| crystal | space group | theory | remark | result |
|---|---|---|---|---|
| beta-KBH₄ | - | DFT-r2SCAN | - | max. phonon frequency 2410 cm⁻¹; frequency of the highest longitudinal optical (LO) mode at the Γ point 2410 cm⁻¹; average phonon frequency ⟨ω⟩ 967 cm⁻¹; equivalent Debye temperature for the first phonon frequency moment 1856 K; largest frequency gap in the phonon band structure 1081 cm⁻¹; zero-point energy (ZPE) 179.9 meV/atom |
| Bi₄O₇ | P1̄, #2 | DFT-r2SCAN | - | max. phonon frequency 651 cm⁻¹; average phonon frequency ⟨ω⟩ 264 cm⁻¹; equivalent Debye temperature for the first phonon frequency moment 506 K; largest frequency gap in the phonon band structure 0 cm⁻¹; zero-point energy (ZPE) 49.1 meV/atom; cv at 298 K 0.245 J/(g K) |
| Sr₂FeF₆ | P2₁/c, #14 | r2SCAN+U | - | max. phonon frequency 501 cm⁻¹; frequency of the highest longitudinal optical (LO) mode at the Γ point 501 cm⁻¹; average phonon frequency ⟨ω⟩ 226 cm⁻¹; equivalent Debye temperature for the first phonon frequency moment 433 K; largest frequency gap in the phonon band structure 7 cm⁻¹; zero-point energy (ZPE) 41.9 meV/atom |
| Sr₂NiTeO₆ | I4/m, #87 | r2SCAN+U | - | max. phonon frequency 762 cm⁻¹; average phonon frequency ⟨ω⟩ 322 cm⁻¹; equivalent Debye temperature for the first phonon frequency moment 618 K; largest frequency gap in the phonon band structure 116 cm⁻¹; zero-point energy (ZPE) 59.9 meV/atom; cv at 298 K 0.434 J/(g K) |
| Bi₂Se₂S | R3̄m, #166 | r2SCAN+rVV10 | - | max. phonon frequency 251 cm⁻¹; frequency of the highest longitudinal optical (LO) mode at the Γ point 249 cm⁻¹; average phonon frequency ⟨ω⟩ 115 cm⁻¹; equivalent Debye temperature for the first phonon frequency moment 221 K; largest frequency gap in the phonon band structure 0 cm⁻¹; zero-point energy (ZPE) 21.4 meV/atom |
| SrPo | Fm-3m | r2SCAN+rVV10 | - | max. phonon frequency 144 cm⁻¹; frequency of the highest longitudinal optical (LO) mode at the Γ point 144 cm⁻¹; average phonon frequency ⟨ω⟩ 84 cm⁻¹; equivalent Debye temperature for the first phonon frequency moment 161 K; largest frequency gap in the phonon band structure 12 cm⁻¹; zero-point energy (ZPE) 15.6 meV/atom |
| Sr₃Rh₂O₆ | R3̄c, #167 | DFT-r2SCAN | - | max. phonon frequency 606 cm⁻¹; average phonon frequency ⟨ω⟩ 295 cm⁻¹; equivalent Debye temperature for the first phonon frequency moment 567 K; largest frequency gap in the phonon band structure 8 cm⁻¹; zero-point energy (ZPE) 54.9 meV/atom; cv at 298 K 0.401 J/(g K) |
| Cs₂GaSb₂ | Pnma, #62 | r2SCAN+rVV10 | - | max. phonon frequency 251 cm⁻¹; frequency of the highest longitudinal optical (LO) mode at the Γ point 251 cm⁻¹; average phonon frequency ⟨ω⟩ 90 cm⁻¹; equivalent Debye temperature for the first phonon frequency moment 173 K; largest frequency gap in the phonon band structure 71 cm⁻¹; zero-point energy (ZPE) 16.7 meV/atom |
| NbMnGe | P6̄2m, #189 | DFT-r2SCAN | - | max. phonon frequency 331 cm⁻¹; average phonon frequency ⟨ω⟩ 194 cm⁻¹; equivalent Debye temperature for the first phonon frequency moment 372 K; largest frequency gap in the phonon band structure 0 cm⁻¹; zero-point energy (ZPE) 36.1 meV/atom; cv at 298 K 0.314 J/(g K) |
| CsVI₃ | P6₃/mmc, #194 | r2SCAN+U+rVV10 | - | max. phonon frequency 212 cm⁻¹; frequency of the highest longitudinal optical (LO) mode at the Γ point 211 cm⁻¹; average phonon frequency ⟨ω⟩ 90 cm⁻¹; equivalent Debye temperature for the first phonon frequency moment 172 K; largest frequency gap in the phonon band structure 55 cm⁻¹; zero-point energy (ZPE) 16.7 meV/atom |
| CoGa(BO₃)₂ | R3̄, #148 | r2SCAN+U | - | max. phonon frequency 1391 cm⁻¹; frequency of the highest longitudinal optical (LO) mode at the Γ point 1391 cm⁻¹; average phonon frequency ⟨ω⟩ 583 cm⁻¹; equivalent Debye temperature for the first phonon frequency moment 1118 K; largest frequency gap in the phonon band structure 284 cm⁻¹; zero-point energy (ZPE) 108.3 meV/atom |
| CdAl₂SeS₃ | P1, #1 | DFT-r2SCAN | - | max. phonon frequency 492 cm⁻¹; frequency of the highest longitudinal optical (LO) mode at the Γ point 492 cm⁻¹; average phonon frequency ⟨ω⟩ 238 cm⁻¹; equivalent Debye temperature for the first phonon frequency moment 458 K; largest frequency gap in the phonon band structure 47 cm⁻¹; zero-point energy (ZPE) 44.4 meV/atom |
| Sr₃Cr₂Ge₃O₁₂ garnet | - | r2SCAN+U | - | max. phonon frequency 796 cm⁻¹; average phonon frequency ⟨ω⟩ 376 cm⁻¹; equivalent Debye temperature for the first phonon frequency moment 721 K; largest frequency gap in the phonon band structure 91 cm⁻¹; zero-point energy (ZPE) 69.9 meV/atom; cv at 298 K 0.481 J/(g K) |
| hexagonal Y(OH)₃ | - | DFT-r2SCAN | - | max. phonon frequency 3804 cm⁻¹; frequency of the highest longitudinal optical (LO) mode at the Γ point 3804 cm⁻¹; average phonon frequency ⟨ω⟩ 887 cm⁻¹; equivalent Debye temperature for the first phonon frequency moment 1701 K; largest frequency gap in the phonon band structure 2948 cm⁻¹; zero-point energy (ZPE) 164.9 meV/atom |
| KGd(CO₃)₂ | C2/c, #15 | DFT-r2SCAN | - | max. phonon frequency 1643 cm⁻¹; frequency of the highest longitudinal optical (LO) mode at the Γ point 1643 cm⁻¹; average phonon frequency ⟨ω⟩ 521 cm⁻¹; equivalent Debye temperature for the first phonon frequency moment 1000 K; largest frequency gap in the phonon band structure 306 cm⁻¹; zero-point energy (ZPE) 97.0 meV/atom |
| Mg₂GeI₆ | P3̄1m, #162 | r2SCAN+rVV10 | - | max. phonon frequency 255 cm⁻¹; frequency of the highest longitudinal optical (LO) mode at the Γ point 255 cm⁻¹; average phonon frequency ⟨ω⟩ 106 cm⁻¹; equivalent Debye temperature for the first phonon frequency moment 204 K; largest frequency gap in the phonon band structure 27 cm⁻¹; zero-point energy (ZPE) 19.8 meV/atom |
| BaSr2Fe2O6 | I4/mmm | r2SCAN+U | - | max. phonon frequency 702 cm⁻¹; frequency of the highest longitudinal optical (LO) mode at the Γ point 697 cm⁻¹; average phonon frequency ⟨ω⟩ 278 cm⁻¹; equivalent Debye temperature for the first phonon frequency moment 533 K; largest frequency gap in the phonon band structure 50 cm⁻¹; zero-point energy (ZPE) 51.7 meV/atom |
| SrAu₂ | Imma, #74 | DFT-r2SCAN | - | max. phonon frequency 147 cm⁻¹; average phonon frequency ⟨ω⟩ 81 cm⁻¹; equivalent Debye temperature for the first phonon frequency moment 156 K; largest frequency gap in the phonon band structure 0 cm⁻¹; zero-point energy (ZPE) 15.1 meV/atom; cv at 298 K 0.153 J/(g K) |
| Ba₂Ca₂SbAsO | I4mm, #107 | r2SCAN+rVV10 | - | max. phonon frequency 376 cm⁻¹; frequency of the highest longitudinal optical (LO) mode at the Γ point 343 cm⁻¹; average phonon frequency ⟨ω⟩ 151 cm⁻¹; equivalent Debye temperature for the first phonon frequency moment 289 K; largest frequency gap in the phonon band structure 0 cm⁻¹; zero-point energy (ZPE) 28.0 meV/atom |
| Ca₆Bi₂AsP | P2₁/c, #14 | r2SCAN+rVV10 | - | max. phonon frequency 321 cm⁻¹; frequency of the highest longitudinal optical (LO) mode at the Γ point 321 cm⁻¹; average phonon frequency ⟨ω⟩ 145 cm⁻¹; equivalent Debye temperature for the first phonon frequency moment 278 K; largest frequency gap in the phonon band structure 11 cm⁻¹; zero-point energy (ZPE) 26.9 meV/atom |
| Cs₄KLiFe₂F₁₂ | R3̄m, #166 | r2SCAN+U | - | max. phonon frequency 565 cm⁻¹; average phonon frequency ⟨ω⟩ 214 cm⁻¹; equivalent Debye temperature for the first phonon frequency moment 411 K; largest frequency gap in the phonon band structure 29 cm⁻¹; zero-point energy (ZPE) 39.8 meV/atom; cv at 298 K 0.483 J/(g K) |
| GaSnAsO₆ | P3̄1c, #163 | DFT-r2SCAN | - | max. phonon frequency 768 cm⁻¹; frequency of the highest longitudinal optical (LO) mode at the Γ point 760 cm⁻¹; average phonon frequency ⟨ω⟩ 424 cm⁻¹; equivalent Debye temperature for the first phonon frequency moment 813 K; largest frequency gap in the phonon band structure 9 cm⁻¹; zero-point energy (ZPE) 78.8 meV/atom |
| Ba₂GeSe₄ | P2₁/m, #11 | r2SCAN+rVV10 | - | max. phonon frequency 303 cm⁻¹; frequency of the highest longitudinal optical (LO) mode at the Γ point 303 cm⁻¹; average phonon frequency ⟨ω⟩ 123 cm⁻¹; equivalent Debye temperature for the first phonon frequency moment 236 K; largest frequency gap in the phonon band structure 54 cm⁻¹; zero-point energy (ZPE) 22.9 meV/atom |
| Ag₆GeF₁₂ | R3̄, #148 | DFT-r2SCAN | may be too low, without LO-TO splitting | max. phonon frequency 597 cm⁻¹ |
| Gd3AlCrS7 | P1 | DFT-r2SCAN | - | max. phonon frequency 491 cm⁻¹; frequency of the highest longitudinal optical (LO) mode at the Γ point 489 cm⁻¹; average phonon frequency ⟨ω⟩ 207 cm⁻¹; equivalent Debye temperature for the first phonon frequency moment 397 K; largest frequency gap in the phonon band structure 65 cm⁻¹; zero-point energy (ZPE) 38.5 meV/atom |
| GeSe | R-3m | r2SCAN+rVV10 | may be too low, without LO-TO splitting | max. phonon frequency 259 cm⁻¹ |
| GdCrTeO₆ | P3̄1c, #163 | r2SCAN+U | - | max. phonon frequency 738 cm⁻¹; average phonon frequency ⟨ω⟩ 390 cm⁻¹; equivalent Debye temperature for the first phonon frequency moment 748 K; largest frequency gap in the phonon band structure 66 cm⁻¹; zero-point energy (ZPE) 72.5 meV/atom; cv at 298 K 0.379 J/(g K) |
| Sr2LaIrO6 | R-3 | DFT-r2SCAN | may be too low, without LO-TO splitting | max. phonon frequency 729 cm⁻¹ |
| InSn₂Br₅ | I4/mcm, #140 | r2SCAN+rVV10 | has imaginary modes | max. phonon frequency 185 cm⁻¹; frequency of the highest longitudinal optical (LO) mode at the Γ point 183 cm⁻¹ |
| SrGaTaO₅ | C2/c, #15 | DFT-r2SCAN | - | max. phonon frequency 913 cm⁻¹; average phonon frequency ⟨ω⟩ 350 cm⁻¹; equivalent Debye temperature for the first phonon frequency moment 672 K; largest frequency gap in the phonon band structure 83 cm⁻¹; zero-point energy (ZPE) 65.1 meV/atom; cv at 298 K 0.367 J/(g K) |
| ZnTa2O6 | P42/mnm | DFT-r2SCAN | - | max. phonon frequency 890 cm⁻¹; average phonon frequency ⟨ω⟩ 355 cm⁻¹; equivalent Debye temperature for the first phonon frequency moment 682 K; largest frequency gap in the phonon band structure 25 cm⁻¹; zero-point energy (ZPE) 66.1 meV/atom; cv at 298 K 0.328 J/(g K) |
| GaSe₂ | P1, #1 | r2SCAN+rVV10 | - | max. phonon frequency 304 cm⁻¹; frequency of the highest longitudinal optical (LO) mode at the Γ point 304 cm⁻¹; average phonon frequency ⟨ω⟩ 154 cm⁻¹; equivalent Debye temperature for the first phonon frequency moment 295 K; largest frequency gap in the phonon band structure 30 cm⁻¹; zero-point energy (ZPE) 28.6 meV/atom |